Simulation summary

crystal & case & method & remark & C 1s core-level binding energy (CLBE, from the surface's pre-adsorption vacuum level, aligned to one measured peak) [eV] \\
\hline
amorphous SiO$_2$ surface with OH at an areal density of 4.1 nm⁻² & C atom (in C5H9N2, which has no bond to the surface; bonded to H and 2 N) of reacted 1,3-dimethylimidazol-2-ylidene (turned into C5H9N2 (with H from the slab, with no bond to the surface)), coverage 0.69 per nm² & r2SCAN ΔSCF on r2SCAN+rVV10 geometries & its lab check passed, but had no case like this; one small patch, and a learned potential made the glass; the surface is metastable, as it has a lower form; other products may be lower & 293.04 \\